{"compound": "diamond-cubic Ge", "space_group": "Fd-3m", "system": "Li_{i}, in the q = +1 charge state", "method": "DFT-PBEsol", "d(Li–Ge) for the 4 closest Ge atoms [Å]": 2.56, "Li–Ge distance (5th to 10th nearest Ge atoms) [Å]": 2.87}